DFT results

nonpolar o-phase (Pbcn) Hf0.5Zr0.5O2 (010) film with 6 layers of metal ions and vacuum on both sides, indexed on a 4.9 × 5.7 × 5.2 Å cell, Hf and Zr in alternate planes, with 2 H2O taken up on each face per 26 Å² cell | r2SCAN on r2SCAN+rVV10 geometries (remark: the same calculation in r2SCAN+rVV10 missed its lab check; the bare film is only metastable; it may have no barrier to the lower form; only metastable) | adsorption energy per H2O relative to the bare film (negative if favorable) -1.235 eV
unsupported 2-cation-layer (001) slab cleaved from ferroelectric o-ZrO2 (Pca21), polar axis c, with 2 H2O taken up on each face per 27 Å² cell | one-shot HSE06 on r2SCAN+rVV10 orbitals and geometries (remark: the same calculation in r2SCAN+rVV10 missed its lab check; includes the effect of the field from its faces' net charge; it may have no barrier to the lower form; rough, as the bare film leaves this phase; only metastable) | adsorption energy per H2O relative to the bare film (negative if favorable) -0.947 eV
cubic-derived (Fm-3m) HfO2 (111) film with 5 layers of metal ions and vacuum on both sides, with 2 × (O replaced by 2 F) on each face per 44 Å² cell | r2SCAN on r2SCAN+rVV10 geometries (remark: not checked against measurements; the film left that phase as it relaxed, and what it became depends on the search; the bare film was held to its symmetry) | surface reaction energy for HF on the bare film, per O swapped for 2 F with H2O eliminated (negative if downhill) -2.527 eV